First-principles data

gas-phase dissociative ionization e⁻ + BH3(PMe3) → BH3 + PMe3⁺ + 2 e⁻ by ωB97M-V//ωB97X-D3(BJ) (remark: not checked against measurements) → thermodynamic threshold energy at 0 K 9.42 eV
O_Ni defect 1.7 Å beneath the Ni/Si-terminated (111) surface of NiSi, shortest axis b, longest axis c, oxygen relaxes out of the lattice site by rev-vdW-DF2 (remark: this method missed its lab check on pure metals; metastable, as the impurity lies lower away from the site) → substitutional formation energy (O from H₂O(g) − H₂(g), Ni to ferromagnetic solid Ni) 0.90 eV
SiOCH, modeled as methylated amorphous SiO₂ with 2.8 Si-CH₃ and 1.4 OH per nm², reaction O-H* + Ru(cymene)(chd) → O-Ru(cymene)(chd·H)* (Ru(cymene)(chd) = (1,3-cyclohexadiene)(p-cymene)ruthenium), surface cell area 1.45 nm², p = 10 Pa by transition-state theory on ωB97M-V//r2SCAN+rVV10 (remark: r2SCAN+rVV10 missed its lab check on sticking probabilities; a lower path may exist; one patch of a glass that a learned potential made; the slab may have a lower form) → Arrhenius activation energy Ea with the adsorbed state as initial state, T = 250 °C 0.97 eV, base-10 logarithm of the unimolecular rate constant from the adsorbed state in s⁻¹ at 250 °C 2.6, log10 of the rate constant of the reverse reaction in s⁻¹ at 250 °C 6.8, log10 of forward reaction events per site per second at 250 °C, disregarding the reverse reaction -3.1
clean TiN (100) facet, reaction SiMe3(OMe) → C4H11OSi* + H* (by C-H scission, with the H going to the surface's N; SiMe3(OMe) = methoxytrimethylsilane), surface cell area 1.16 nm² by rev-vdW-DF2//r2SCAN+rVV10 (remark: r2SCAN+rVV10 missed its lab check on barriers) → barrier height measured from the adsorbed state 1.03 eV, saddle-point energy relative to the isolated reactants 0.19 eV